When SiTe2 in I-42d is calculated with HSE06@PBE, the calculated smallest direct gap is 1.894 eV.
We ran HSE06@PBE on Ru4Ge3C in R3 (remark: doubtful: the step to a band edge, which was taken from another method's bands, may not hold here) and found that its calculated smallest direct gap is 0.568 eV.